crystal & case & functional & remark & result \\
\hline
a free-standing (001) film of 6 cation layers cut from polar orthorhombic (Pca21) Hf0.5Zr0.5O2 & polar axis c, Hf and Zr in alternate planes, with 1 H2O taken up on each face and 1 × (H⁺ taken off on the positive face and H⁺ added on the negative face) per 26 Å² cell & r2SCAN+rVV10 & not checked against measurements & mean bond length of O bound to 2 cations (at the polarization's positive face) 2.00 Å; mean Bader charge of O bound to 2 cations (at the polarization's positive face) -1.29 e; mean bond length of O bound to 4 cations (at the polarization's positive face) 2.21 Å; mean Bader charge of O bound to 4 cations (at the polarization's positive face) -1.36 e; mean bond length of OH bound to 2 cations (at the polarization's positive face) 2.24 Å; mean Bader charge of OH bound to 2 cations (at the polarization's positive face) -0.71 e \\
polar o-phase (Pca21) HfO$_2$ (110) film with 5 layers of metal ions and vacuum on both sides & polar axis c, bare & r2SCAN+rVV10 & not checked against measurements & mean bond length of O bound to 2 cations (at the face with the lower vacuum level) 2.01 Å; mean Bader charge of O bound to 2 cations (at the face with the lower vacuum level) -1.26 e; mean bond length of O bound to 3 cations (at the face with the lower vacuum level) 2.10 Å; mean Bader charge of O bound to 3 cations (at the face with the lower vacuum level) -1.31 e \\